DFT-HSE06 run on 3C-SiC (F-43m), O on C's site next to a vacancy of Si, 3C polytype, charge -1, spin 1/2, about Cs symmetry, nucleus: C with 3 Si at 1.83 Å, with the most spin finished: A(¹³C) principal value (smallest in magnitude) = 73.4 MHz, ¹³C hyperfine tensor eigenvalue with the second-largest absolute value = 73.7 MHz, ¹³C hyperfine tensor eigenvalue with the largest absolute value = 247 MHz, core-polarization contribution to the ¹³C isotropic hyperfine coupling constant = -66.0 MHz